First-principles data

We ran DFT (r2SCAN) on the Mn-Co-Pt compound MnCo2Pt in I4/mmm and found that its volume is 13.1 Å³/atom.
We ran DFT (r2SCAN) on Hf4Fe2In3Sn2 in P2/m and found that its formation energy is -0.24 eV/atom.
When ordered In0.5Al0.5N in Cm is calculated with DFT (r2SCAN), the volume is 12.7 Å³/atom.
We ran r2SCAN+U+rVV10 on the manganese titanium iodide MnTiI5 in P2/c and found that its calculated least direct gap is 1.25 eV.
When the strontium lanthanum gallium oxide SrLa2Ga2O7 in I4mm is calculated with PBE0, the calculated band gap is 5.47 eV.
We ran r2SCAN+rVV10 on aluminum titanate in Cc and found that its formation energy is -3.35 eV/atom. Experimentally, Al2TiO5 (Cmcm) has a formation enthalpy of -2607 kJ/mol (298 K).
When the radium barium germanide Ra3BaGe2 in P2_1/m is calculated with hybrid DFT (HSE06), the calculated band gap is 0.28 eV.
We ran DFT (r2SCAN) on the sodium calcium hafnium hydride Na2CaHfH8 in I-4 and found that its formation energy is -0.43 eV/atom.